Computed values

When In-doped rutile TiO2 with 2 In replacing Ti and 2 interstitial Li per 8 formula units (lowest-energy arrangement identified, zero stress, space group C2, ideal rutile cell setting with a ≤ b) is calculated with DFT (PBEsol) (remark: not checked against measurements; undoped rutile TiO2 comes out much too soft; includes local shifts around the defects), the polar displacement parallel to a averaged over titanium sites is 0.000 Å, the b component of the average Ti polar displacement is 0.000 Å and the average c-axis polar displacement of titanium atoms is 0.017 Å. When rutile-phase TiO2 containing 2 B in place of Ti and 1 vacant O site per 8 formula units (lowest-energy arrangement identified, zero stress, space group P1, ideal rutile cell setting with a ≤ b) is calculated with r²SCAN+rVV10 (remark: not checked against measurements; the rutile cell is probably only metastable; undoped rutile TiO2 comes out much too soft; includes local shifts around the defects), the polar displacement parallel to a averaged over titanium sites is 0.016 Å, the b component of the average Ti polar displacement is 0.039 Å and the average c-axis polar displacement of titanium atoms is 0.069 Å. When Sc/Mo co-substituted anatase TiO2 with 2 Sc and 1 Mo on the Ti sublattice per 8 f.u. (lowest-energy ordering found, mechanically free, monoclinic Cm, ideal anatase axes chosen so that a ≤ b) is calculated with DFT (PBEsol) (remark: not checked against measurements; includes local shifts around the defects), the polar displacement parallel to a averaged over titanium sites is 0.000 Å, the b component of the average Ti polar displacement is 0.021 Å and the average c-axis polar displacement of titanium atoms is 0.016 Å. When anatase-type TiO2 containing 2 interstitial H and 1 Ti-site Ba for every 8 formula units (lowest-energy ordering found, mechanically free, monoclinic Cm, ideal anatase axes chosen so that a ≤ b) is calculated with r²SCAN+rVV10 (remark: not checked against measurements; includes local shifts around the defects), the polar displacement parallel to a averaged over titanium sites is 0.000 Å, the b component of the average Ti polar displacement is 0.034 Å, the average c-axis polar displacement of titanium atoms is 0.038 Å and the formal-charge ionic polarization is 14.3 μC cm⁻². We ran r²SCAN+rVV10 on Ti-site-substituted SrTiO3 in the perovskite structure (1 Hf per 4 f.u.) ((110) epilayer on SrRuO3 with no strain relaxation, space group P1, pseudocubic axes chosen so that a ≤ b) (remark: not checked against measurements; for one orientation of the dopants; omits the quantum motion that keeps real SrTiO3 non-polar; includes local shifts around the defects) and found that its polar displacement parallel to a averaged over titanium sites is 0.046 Å, its b component of the average Ti polar displacement is 0.043 Å and its average c-axis polar displacement of titanium atoms is 0.046 Å. We ran DFT (LDA) on rutile TiO2 with 1 Mg for Ti and 1 O vacancy in 8 formula units (lowest arrangement found, stress-free, space group Cm, the ideal rutile cell's axes a ≤ b) (remark: not checked against measurements; undoped rutile TiO2 comes out much too soft; includes local shifts around the defects) and found that its polar displacement parallel to a averaged over titanium sites is 0.004 Å, its b component of the average Ti polar displacement is 0.004 Å and its average c-axis polar displacement of titanium atoms is 0.094 Å. We ran DFT (LDA) on Be/W co-substituted anatase TiO2 with 1 Be and 1 W on the Ti sublattice per 8 f.u. (lowest in energy of the arrangements tried, cell shape and volume relaxed, space group P1, parent anatase cell axes with a ≤ b) (remark: not checked against measurements; includes local shifts around the defects) and found that its polar displacement parallel to a averaged over titanium sites is 0.004 Å, its b component of the average Ti polar displacement is 0.016 Å and its average c-axis polar displacement of titanium atoms is 0.029 Å. We ran DFT (PBEsol) on Sr-site-substituted SrTiO3 in the perovskite structure (2 Ca per 8 f.u.) (orthorhombic Pmm2, single special quasirandom structure, stress-free, pseudocubic axes a ≤ b ≤ c) (remark: not checked against measurements; the perovskite cell's tilts and polarity may come from its cation order; omits the quantum motion that keeps real SrTiO3 non-polar; includes local shifts around the defects) and found that its polar displacement parallel to a averaged over titanium sites is 0.000 Å, its b component of the average Ti polar displacement is 0.000 Å and its average c-axis polar displacement of titanium atoms is 0.111 Å. We ran DFT (PBEsol) on Al/P co-substituted anatase TiO2 with 1 Al and 1 P on the Ti sublattice per 16 f.u. (lowest in energy of the arrangements tried, cell shape and volume relaxed, space group P1, parent anatase cell axes with a ≤ b) (remark: not checked against measurements; includes local shifts around the defects) and found that its polar displacement parallel to a averaged over titanium sites is 0.009 Å, its b component of the average Ti polar displacement is 0.006 Å and its average c-axis polar displacement of titanium atoms is 0.006 Å. We ran r²SCAN+rVV10 on rutile TiO2 with 1 Ti replaced by Y and 1 by Ta in a supercell of 16 formula units (lowest-energy configuration in the search, zero-stress geometry, symmetry Cm, a ≤ b along the parent rutile axes) (remark: not checked against measurements; the rutile cell can't hold a distortion that may lower it; functionals disagree on how polar it is; undoped rutile TiO2 comes out much too soft; includes local shifts around the defects) and found that its polar displacement parallel to a averaged over titanium sites is 0.001 Å, its b component of the average Ti polar displacement is 0.001 Å and its average c-axis polar displacement of titanium atoms is 0.046 Å. When rutile TiO2 with 1 Al for Ti and 1 interstitial H in 8 formula units (lowest arrangement found, (110) film clamped to the lattice of IrO2, space group P1, the ideal rutile cell's axes a ≤ b) is calculated with DFT (PBEsol) (remark: not checked against measurements; undoped rutile TiO2 comes out much too soft; includes local shifts around the defects), the polar displacement parallel to a averaged over titanium sites is 0.011 Å, the b component of the average Ti polar displacement is 0.026 Å and the average c-axis polar displacement of titanium atoms is 0.205 Å. We ran r²SCAN+rVV10 on SrTiO3 (perovskite, 4 f.u.) with 1 Y-for-Ti and 1 Nb-for-Ti substitutions (stress-free P1 cell, most stable ordering found, pseudocubic frame with a ≤ b ≤ c) (remark: not checked against measurements; omits the quantum motion that keeps real SrTiO3 non-polar; includes local shifts around the defects) and found that its polar displacement parallel to a averaged over titanium sites is 0.120 Å, its b component of the average Ti polar displacement is 0.129 Å and its average c-axis polar displacement of titanium atoms is 0.074 Å.